DFT results

r2SCAN meta-GGA gives the Y-Mg-Ni compound YMgNi2 (space group Amm2, #38) a NN Ni–Ni separation of 2.31 Å, a shortest Mg–Ni bond length of 2.76 Å and a shortest Y–Ni bond length of 2.76 Å.

r²SCAN+rVV10 predicts that OsTe2Cl12 (space group P-1, #2) has an average osmium spin moment with its induced spin polarisation included of 2 μ_B.

r2SCAN meta-GGA predicts that Cu6OF11 (space group P1, #1) has a C11 of 126 GPa, a C12 of 77.8 GPa, a C13 of 80.6 GPa, a C22 of 135 GPa, a C23 of 91.2 GPa and a C33 of 134 GPa.

r²SCAN+rVV10 predicts that C11H8BrNO3 (space group P-1) has an average volume of carbon atoms by Bader partitioning of 9.2 Å³, an average volume of hydrogen atoms by Bader partitioning of 5.8 Å³, an average volume of oxygen atoms by Bader partitioning of 16.3 Å³, an average volume of nitrogen atoms by Bader partitioning of 20.7 Å³ and an average volume of bromine atoms by Bader partitioning of 34.3 Å³.

r2SCAN meta-GGA predicts that Sn-119 Moessbauer spectrometry of Pd-Sn compound Pd7Sn (space group Fm-3m, #225) has a tin isomer shift referenced to SnO2 or CaSnO3 of 1.57 mm/s and a quadrupolar splitting for Sn of 0.00 mm/s.

r2SCAN meta-GGA predicts that NaThO(AsO4) (space group C2/c, #15) has a V/N of 16.9 Å^3/atom.

r²SCAN + SOC predicts that KBi(CO3)2 (space group C2/c) has a valence-band spin-splitting energy of 0.00 meV, a spin-splitting coefficient αVB of 0.00 eV Å, a spin splitting of the conduction band of 0.00 meV and a spin-splitting strength α in the conduction band of 0.00 eV Å.

r²SCAN+U+rVV10 gives K2CaMnBr6 (space group R-3) a V/N of 31.4 Å^3/atom.

r2SCAN meta-GGA predicts that MgZrMoO6 (magnesium zirconium molybdenum oxide) (space group P42nm, #102) has an E_hull of 105 meV atom⁻¹, a crystal binding energy relative to isolated atoms of 6.15 eV atom⁻¹ and a density of 4.90 g cm⁻³.

r2SCAN meta-GGA gives the Ti-Rh compound Ti3Rh2 (space group P4/mmm, #123) an avg. Im ε_inter for λ from 800 to 2500 nm of 43.

r²SCAN+rVV10 gives Rb3In2I5 (rubidium indium iodide) (space group C2/m, #12) a calculated bandgap of 2.60 eV.

r²SCAN+rVV10 predicts that Rb3InBr4 (rubidium indium bromide) (space group I4/mmm, #139) has an electron effective mass in the ab plane of 0.42 mₑ and an electron mass parallel to the c-axis of 4.5 mₑ.